Q: What does Stillinger-Weber (force field) give for ordered Cd0.6Hg0.4Se0.4Te0.6 in R3m (remark: without LO-TO splitting)?
A: The top zone-centre optical mode is 243 cm^-1.

Q: What does PET-MAD-S 1.6 (machine-learned potential) give for ordered In0.4Al0.6Sb in Imm2?
A: The wavenumber of the lowest-lying optical phonon at the Brillouin zone centre (negative if imaginary) is 38.63 cm^-1, the direction-averaged lattice contribution to the thermal conductivity at 300 K is 12.30 W m-1 K-1 and the mean κ_lat of the monoisotopic crystal at T = 300 K is 12.38 W m-1 K-1.

Task: estimate the BEEF-vdW result for GaTi2HfB in P4/mmm.
Answer: density of states within about 0.2 eV of the Fermi energy 0.649 states/eV per atom, G_Hill 92.43 GPa, aggregate Young's modulus Y (VRH) 223.4 GPa, elastic constant C11 296.2 GPa, elastic constant C12 46.16 GPa and elastic constant C13 36.36 GPa

Task: estimate the r²SCAN+rVV10 result for Y2AuAg3 in P4mm.
Answer: density of states within about 0.2 eV of the Fermi energy 0.364 states/eV per atom

Q: What does GGA-PBEsol give for Sn3Ge3Si2 in R3m (remark: without LO-TO splitting)?
A: The top zone-centre optical mode is 334 cm^-1.

Task: estimate the r²SCAN result for Mg2As2S4BrCl in Cm.
Answer: static dielectric constant ε0 16.9

Q: What does PET-OMat-S (machine-learned potential) give for GaBP2 in P-4m2 ((110) in-plane biaxial strain of -1.2%)?
A: The E_strained − E_unstrained is 3.184 meV per atom and the mean in-plane stress σ∥ (positive = tensile) is -2.597 GPa.

Task: estimate the HSE result for SnNi6Ta in P4/mmm ((110) in-plane biaxial strain of +2%).
Answer: density of states within about 0.2 eV of the Fermi energy 0.436 states/eV per atom, E_strained − E_unstrained 11.38 meV per atom and mean in-plane stress σ∥ (positive = tensile) 7.065 GPa